Q: What does DFT (r2SCAN) give for CoAlSi in F-43m?
A: The formation energy is -0.33 eV per atom.

Q: What does r2SCAN+rVV10 give for C15H13NO4 in P-1?
A: The formation energy is -0.29 eV per atom.

Q: What does DFT (r2SCAN) give for HfCoGe in P-62m?
A: The formation energy is -0.57 eV per atom.

Q: What does DFT (r2SCAN) give for LuAc2SbO7 in Imma?
A: The formation energy is -3.16 eV per atom.